Task: estimate the GGA-PBEsol result for Ni2PtCoFe2Pd2 (No. 47) (SL with (m, n) = (1, 1)).
Answer: theoretical band gap 0.00 eV

Task: estimate the HSEsol result for an ultrathin sheet of BiSbSe2Te (bilayer, parallel stacking, Se over Te).
Answer: theoretical band gap 0.88 eV